[DFT-HSE06] monoclinic HfO2 (space group #14), lanthanum-fluorine pair (LaHf–FO), charge +1, spin 1/2, on the O site with 3 Hf at a mean 2.08 Å, about C1 symmetry, nucleus: O with 2 Hf at 2.04 to 2.11 Å, 1 O at 2.09 Å and 1 La at 2.35 Å, with the most spin: integrated p spin density inside the atomic PAW sphere = 0.423 electrons
[a mean-field microkinetic model on rev-vdW-DF2 (worse than guessing on published processes)] Si-terminated C49-TiSi2(021) (axes a < c < b) under thermal ALD of TiSi2 with Ti(C6H6)2, SiCl4 and H2 pulses in that sequence, doses: 10 Pa for 2 s then 100 Pa for 10 s then 100 Pa for 10 s, with 5 s purges (remark: this model missed its lab check; growth from the precursor alone may be false; the model has no sink for the precursor's carbon, so any that stays limits growth; no growth of TiSi2, with solid TiC favoured; that may be false, as this functional puts deposition too far uphill): net areal density of Si atoms added per cycle at 400 °C = 0.078 atoms/nm², net areal density of Ti atoms added per cycle at 400 °C = 0.081 atoms/nm²
[rev-vdW-DF2] bare β-Si3N4(0001), band of the C-H stretch of CH3 bonded to N (the lower in wavenumber of 2 such; one mode per cell) at the reacting site after the step SiMe3(NMe2) → SiMe3* + NMe2*, 1.5 nm² cell (remark: the product may have lower forms): average length of the bonds undergoing the stretching vibration = 1.109 Å
[r²SCAN molecular dynamics] Sb2 Te3, primary knock-on tellurium atom, tetradymite structure, site with 6 Sb neighbours, 140 atoms, T = 0 K, r2SCAN+rVV10 lattice, knock-on along [0.61 -1 0.39 -0.08] at 37° to the closest bond direction, path passing 1.6 Å from the Te atom 4.0 Å ahead, one run, E_PKA = 20.6 eV: potential energy relative to the perfect crystal at 7.03 fs = 0.32 eV, potential energy relative to the perfect crystal at 11.11 fs = 0.84 eV, potential energy relative to the perfect crystal at 17.35 fs = 2.18 eV, potential energy relative to the perfect crystal at 23.87 fs = 4.22 eV, potential energy relative to the perfect crystal at 35.93 fs = 6.98 eV, potential energy relative to the perfect crystal at 52.87 fs = 7.85 eV
[DFT-r2SCAN] diamond cubic Si (space group Fd-3m), Bi on Si's site next to Te on Si's site, in its lowest form at each charge: defect relaxation volume for q = 0 = 25.6 Å³, slope of the defect formation energy versus biaxial strain in the (001) plane (tensile positive) for charge state 0 = -196 meV/%, minimum ∂E_form/∂ε over orientations, uniaxial tension along [110] with lateral relaxation, charge state 0 = -105 meV/%, maximum ∂E_form/∂ε over orientations, uniaxial tension along [110] with lateral relaxation, charge state 0 = -78 meV/%
[r²SCAN+rVV10//rev-vdW-DF2] SiH3N(CH3)2 adsorbed on Ru/Si-terminated CsCl-type RuSi(110) precovered with 4.1 N(CH3)2 per nm², surface cell area 0.97 nm² (remark: the same calculation in rev-vdW-DF2 missed its lab check on clean surfaces; the surface itself rearranges; the layer rearranges into a higher form than its reference, and a lower one may exist; a pose with a barely broken bond is lower; an adsorbed state may be short-lived; it may split as it lands): change in adsorbate binding energy from the clean surface (positive = weakened, negative = strengthened) = 1.23 eV
[rev-vdW-DF2] gaseous Fe3(CO)9Te2, from the crystal with space group P-1, Z = 2 per primitive cell: electric dipole moment = 1.23 D, lowest normal-mode frequency (harmonic) = 13 cm^-1, mean distance between bonded iron and carbon atoms = 1.769 Å, mean distance between bonded iron and tellurium atoms = 2.544 Å, average distance between bridged Fe atoms = 2.701 Å
[DFT-r2SCAN] amorphous indium zinc oxide with an atomic In:Zn ratio of 1:5, Zn atom (neighbours O at 1.94, 1.96, 1.99 and 2.07 Å; nearest metal Zn at 2.76 Å; 2.83 Å from the defect) at interstitial H (charge +1; as a hydroxyl; nearest metals In at 2.5 Å, Zn at 2.5 Å, Zn at 2.6 Å, Zn at 2.8 Å and Zn at 2.8 Å) (remark: not checked against measurements; a learned potential made the glass; includes a lasting rearrangement of the glass; without the cell's charged background, about 0.2 eV higher per unit of positive charge; with the core hole its sign may differ): initial-state Zn 1s core-level binding energy shift relative to the Zn average in the defect-free film = 0.05 eV, initial-state ΔBE(Zn 1s) vs. the same atom without the defect = 0.56 eV
[DFT-HSE06] wurtzite AlN, nitrogen-scandium pair (N_i–Sc_Al), lowest-energy structure taken separately for each charge (remark: not checked against measurements): defect level E(0/-1) − Ev, hydrostatic strain with ΔV/V₀ = -1.5% = 2.586 eV, defect level E(0/-1) − Ev, hydrostatic strain with ΔV/V₀ = +1.5% = 2.563 eV, thermodynamic transition level ε(0/-1) relative to the valence band maximum under -2% biaxial strain in the (001) plane = 2.870 eV, thermodynamic transition level ε(0/-1) relative to the valence band maximum under +2% biaxial strain in the (001) plane = 2.294 eV, CTL (0/-1) from the valence band edge at -1% strain, [100] uniaxial loading, most favourable orientation = 2.662 eV, CTL (0/-1) from the valence band edge at +1% strain, [100] uniaxial loading, most favourable orientation = 2.552 eV
[rev-vdW-DF2] the reaction Al(CH3CH(CH2)CH3)2(Me-amd)* → Al(CH3CH(CH2)CH3)(Me-amd)* + CH3CH(CH2)CH3* on Al/Ru-terminated RuAl(110), Me-amd: N,N'-dimethylacetamidinate: d(Al–C) at the transition state for the bond being cleaved = 2.54 Å, transition-state imaginary-mode wavenumber with immobile slab atoms, sign dropped = 105 cm^-1, transition-state net Bader charge of the adsorbate = -0.43 e, change in forward activation energy on including zero-point energy = 0.00 eV
[HSE06 ΔSCF on HSE06+D3(BJ) geometries] a-SiO2/1L-MoS2 heterostructure, O atom (bonded to 3 Si at 1.76 to 1.78 Å; 5.0 Å from the defect's centre; 5.9 Å into the amorphous SiO2 from the interface) at an O vacancy (charge +2; 2.7 Å into the amorphous SiO2 from the interface) in a stack (remark: atoms' shifts narrowly missed their lab check; one small model of the interface; atoms move off their sites; not converged with the cell's size): O 1s core-level shift relative to the same atom in the defect-free structure = 3.45 eV
[r²SCAN+rVV10] H-covered (000-1) surface of GaN, reaction Zn(C2H5)2(g) + H* → ZnC2H5* + C2H6(g) (exchange with a surface group; the molecule's C atom bonds to the surface group's H atom, and the rest of the molecule stays on the surface) at a surface N atom, three out of four top-layer atoms carry H, 1.05 nm² simulation cell (remark: not checked against measurements): activation energy from the adsorbed state = 1.08 eV, TS energy vs. separated reactants = -0.16 eV, Eb,rev referenced to the adsorbed products = 1.05 eV, overall barrier height, largest energy difference between any state and a later, higher one, counting desorption = 1.08 eV